{"formula": "Na3SrBi4OSe7", "sg": "P1", "xc": "r²SCAN+rVV10", "formation enthalpy [eV/atom]": -1.00}
{"formula": "NbSbO5", "sg": "P-1", "xc": "DFT (r2SCAN)", "formation enthalpy [eV/atom]": -2.18}
{"formula": "BiNi2O2(PO4)", "sg": "Cmcm", "xc": "r²SCAN+U", "formation enthalpy [eV/atom]": -1.77}
{"formula": "NaRh2B2", "sg": "Fddd", "xc": "DFT (r2SCAN)", "formation enthalpy [eV/atom]": -0.35}
{"formula": "WNi2P4", "sg": "P-6m2", "xc": "DFT (r2SCAN)", "formation enthalpy [eV/atom]": -0.35}
{"formula": "Ru2PtAl4", "sg": "I4/mmm", "xc": "DFT (r2SCAN)", "formation enthalpy [eV/atom]": -0.89}
{"formula": "VZn", "sg": "Cmme", "case": "no spin", "xc": "DFT (r2SCAN)", "formation enthalpy [eV/atom]": -0.04}
{"formula": "Mg2Sn3O8", "sg": "P-1", "xc": "DFT (r2SCAN)", "formation enthalpy [eV/atom]": -2.14}